With PET-OMAD-S (machine-learned potential), we obtain for the neutral tin vacancy in trigonal CaCuSn [P31m, No. 157] (27-atom cell, chemical potentials of the pure elements) a defect formation energy of 1.81 eV.